DFT results

Formula & Symmetry & System & Theory & Result \\
\hline
monoclinic Ni$_{3}$RhSi$_{4}$ (11$\bar{1}$) surface & Pm, no. 6 & nonmagnetic calculation & DFT (r2SCAN) & surface energy 1.83 J/m2 \\
monoclinic Mn$_{6}$AlGe (111) surface & C2/m, no. 12 & - & DFT (r2SCAN) & work function 4.21 eV \\
monoclinic YSe$_{2}$ (yttrium diselenide) & C2/m, no. 12 & - & hybrid DFT (HSE06) & computed band gap 2.36 eV \\
hexagonal W$_{5}$N$_{6}$ & P6$_{3}$/mcm, no. 193 & $\mathrm{Sc_{i}}$ & DFT (r2SCAN) & binding energy of one added Sc atom 1.32 eV; volume that one added Sc atom takes up 7.3 Å³; change of the cell's net moment with one Sc atom added 0.00 μB \\